DFT results

Formula  Space group  Theory  Remark  Net moment [μB per atom]
Ag2PbCdTe3S  Cm  r2SCAN+rVV10  -  0.00
La2BiN  P4/nmm  optB86b-vdW  -  0.00
PtSnTe  Pca21  r2SCAN  -  0.00
AgCdAlTe3  C2221  HSEsol  -  0.00
Mg3MnTe4  P-4m2  r2SCANh  -  0.00
ZrSnTe  P4/nmm  r2SCAN+rVV10  -  0.00
B11 TiAu  -  r2SCAN  -  0.00
La4Pt3Ag  Pmm2  r2SCAN  -  0.00
Mo3Mn3B4  Amm2  r2SCAN  the magnetic order is undecided  0.00
MgGeO3  R3c  r2SCANh  -  0.00
ZrSb  Cmcm  rev-vdW-DF2  -  0.00
Ca3Ga2O6  R-3m  r2SCAN+rVV10  -  0.00
BaAs3  C2/m  r2SCAN  -  0.00
ScCuIn2  I4/mmm  r2SCAN+rVV10  -  0.00
Cr3O8  C2/m  r2SCAN+U+rVV10  -  0.00
bromine pentafluoride  Cmc21  HSE06+D3  -  0.00